DFT results

Task: estimate the r2SCAN+rVV10 with HSE06 band edges result for P-3m1 MgBr2(0001) on P-3m1 BaMg2Sb2(0001).
Answer: valence offset (film less substrate) -4.05 eV and conduction offset (film less substrate) 0.244 eV

Task: estimate the r2SCAN+rVV10 with HSE06 band edges result for a film of calcium oxide (100) on strontium cyanamide (11-20).
Answer: valence offset (film less substrate) -0.353 eV and conduction offset (film less substrate) 0.551 eV